Calculated properties

| Formula | Case | Method | Remark | ¹⁷O C_Q [MHz] |
|---|---|---|---|---|
| amorphous InGaZnO4 of low density (4.75 g/cm³) | O atom (bonded to 1 In and 2 Ga; 3.40 Å from the defect) at interstitial H (charge +1; as a hydroxyl; nearest metals Ga at 2.3 Å, Ga at 2.6 Å, In at 2.7 Å, Ga at 2.9 Å and Ga at 3.1 Å) | LAK on r2SCAN geometries | such values missed their lab check; a learned potential made the glass; includes a lasting rearrangement of the glass | 5.76 |